First-principles data

1. P_Ni at the Σ7 (321)[-111] STGB in CsCl-type NiAl, solute concentration per unit boundary area: 1.09 nm⁻²: DFT (PBEsol) (remark: not checked against measurements) segregation energy from the same sort of site in bulk NiAl (negative if bound) at the most stable site -1.49 eV